First-principles data

OH-terminated amorphous SiO<sub>2</sub> (4.1 OH nm⁻²), reaction Mo(CO)6 → Mo(CO)5* + CO at a full inhibitor layer of bis(dimethylamino)dimethylsilane (bound by SiMe2(NMe2)2 + H* → SiC4H12N* + C2H7N; 2.1 per nm²), less one molecule per cell,, A = 1.45 nm², P = 10 Pa / transition-state theory on r2SCAN+rVV10 (remark: not checked against measurements; one patch of a glass that a learned potential made; the reference layer relaxed to a lower form; the slab has a lower form; with estimated vibrations) / log10 of the rate constant of desorption of the gaseous product in s⁻¹ (250 °C): 12.5 / log10 of the reaction probability per collision (250 °C): -12.6